DFT (r2SCAN) predicts that a neutral In-on-Sn antisite defect (5-fold site) in La2Rh4InSn3 (space group P-4m2, No. 115) (30-atom cell) has a mean outward shift of the defect site's first shell of neighbours of 0.039 Å and a largest shift of a host atom of 0.048 Å.
hybrid DFT (HSE06) predicts that Ni-site Pt in RuCoNi (space group I4mm, No. 107) (1 in 9) (remark: doubtful: the result may owe much to the strain of another method's geometry) has a density of states within about 0.4 eV of the Fermi level of 0.394 states/eV per atom, a spin polarisation near the Fermi level of -5.71 %, a net spin moment of the cell of 38.96 μB and a largest spin moment on one atom of 2.228 μB.
DFT (PBEsol) gives a neutral missing Cu atom in LaCu2GaGe (space group I4mm, No. 107) (25-atom cell) a density of states within about 0.4 eV of the Fermi level of 0.440 states/eV per atom.
PET-MAD-S 1.6 (machine-learned potential) gives YRh2Zn2 (space group P4/mbm, No. 127) a volume of 15.9 Å³ per atom.
r2SCAN+D4 gives the (111) surface of antifluorite dipotassium polonide (19.1 Å film) an ionization energy of 3.65 eV.
hybrid DFT (HSE06) predicts that Ru-site Pb in CsCl-type TiRu (12.5% Pb) has a density of states within about 0.4 eV of the Fermi level of 0.455 states/eV per atom.
DFT-LDA predicts that Se-site Cl (site 1 of 3) in CdHg4Se3Te2 (space group C2, No. 5) (1 in 9) (remark: doubtful: it includes the strain energy of another functional's geometry) has a substitution energy of -0.10 eV.
DFT (r2SCAN) gives Li3Ba2NbN4 (space group C2/c) a formation energy of -1.04 eV per atom.
r2SCAN+D3(BJ) gives a neutral missing O atom (site 2 of 4) in LiScAs2O7 (space group C2, No. 5) (33-atom cell, from the pure elements) (remark: doubtful: it includes the strain energy of another functional's geometry) a formation energy of 2.50 eV.
PET-OMAD-S (machine-learned potential) gives Ca2LaAg2Al7 (space group R-3m) a bulk modulus of 65 GPa.
DFT (PBEsol) predicts that the (11-20) surface of Sc2N (space group P63mc, No. 186) (9.6 Å film) has a density of states within about 0.2 eV of the Fermi level of 0.938 states/eV per atom.
hybrid DFT (HSE06) gives the (010) surface of LiAlSe2 (lithium aluminum diselenide) (space group Pna21, No. 33) (8.3 Å film) an ionization energy of 6.87 eV.
DFT (PBEsol) predicts that a neutral missing Ga atom (site 1 of 4) in Y2AgGa9 (space group P4/mmm, No. 123) (24-atom cell) has a density of states within about 0.4 eV of the Fermi level of 0.373 states/eV per atom.
r2SCAN+rVV10 gives the (11-20) surface of CoPt2Ni2Si4 (space group P3m1) (3.9 Å film) a density of states within about 0.2 eV of the Fermi level of 0.729 states/eV per atom.
HSE03 gives a neutral Ir interstitial in IrAl5 (space group I4/mcm, No. 140) (48-atom cell) a density of states within about 0.4 eV of the Fermi level of 0.233 states/eV per atom.
DFT-LDA gives the (001) surface of Sr2TcO4 (space group I4/mmm, No. 139) (6.4 Å film) (remark: doubtful: it includes the strain energy of another functional's geometry) a surface energy of 0.95 J/m².
MACE-MPA-0 (machine-learned potential) gives the (11-20) surface of RuCoCu2Al6 (space group P3m1, No. 156) (8.2 Å film) a surface energy of 1.41 J/m².
hybrid DFT (HSE06) gives the (100) surface of Pd3In (space group Pmmn, No. 59) (6.9 Å film) a work function of 4.63 eV.
DFT (PBEsol) gives Mn-site Cu (9-fold site) in Ca2Mn2O2SSe (space group P1, No. 1) (1 in 8) (remark: doubtful: it relaxed to a cell whose proportions differ from the given one's by over 8%) a net spin moment of the cell of 4 μB and a largest spin moment on one atom of 3.511 μB.
DFT (PBEsol) gives SrAu6Si (space group R-3m, No. 166) an elastic constant C33 of 124.2 GPa, an elastic constant C44 of 0.63 GPa and a Poisson's ratio (Hill average) of 0.448.
When TlCl (Pm-3m) is measured, the formation enthalpy is -204.1 kJ/mol (298 K). hybrid DFT (HSE06) gives TlCl (thallium monochloride) (space group Fm-3m, No. 225) a formation energy of -1.06 eV per atom.
DFT (PBEsol) predicts that Mn3Al3Si2Ge (space group Fmm2) has a formation energy of -0.40 eV per atom.
DFT (r2SCAN) gives Ga-site Mn in GaN (gallium mononitride) (space group P42/mnm, No. 136) (1 in 16) a net spin moment of the cell of 4 μB and a largest spin moment on one atom of 3.361 μB.
DFT (PBEsol) predicts that HfZrGa2 (space group C2, No. 5) has a density of states within about 0.4 eV of the Fermi level of 0.585 states/eV per atom.